Calculated properties

The reaction AlMe2(OiPr) → AlMe(OiPr)* + Me* (AlMe2(OiPr) = isopropoxodimethylaluminium) at a full inhibitor layer of bis(dimethylamino)dimethylsilane (bound by SiMe2(NMe2)2 → SiC4H12N* + C2H6N*; 1.3 per nm²) on bare W(110) (1.48 nm² cell) was studied in rev-vdW-DF2//r2SCAN+rVV10 (remark: not checked against measurements; other bonds change too; the inhibitors move aside, over an unknown barrier), where its ΔE_rxn (separated reactants → adsorbed products) equals -0.85 eV.
Within PBE0-D3(BJ)/SMD//B3LYP-D4, the aqueous cleavage of the Ge-Ge bond of Ge(GeH3)(OH)2-GeH3 (a cluster model of germanium) by acid hydrolysis with H3O⁺ (microsolvated by 3 additional H2O, c(etchant) = 1 mol/L, direct path without an adduct) (remark: this method missed its lab check; the change with temperature is unreliable; probably too high, as the hydronium must stay beside the bond; ωB97M-V's barriers for Ge and SiGe are far above those from measured etch rates) is found to have a log10 of the reaction rate per bond in 1/s from the Eyring equation at 80 °C with 1 M etchant of -14.2 and a log10 of the reaction rate per bond in 1/s from the Eyring equation at 160 °C with 1 M etchant of -11.2.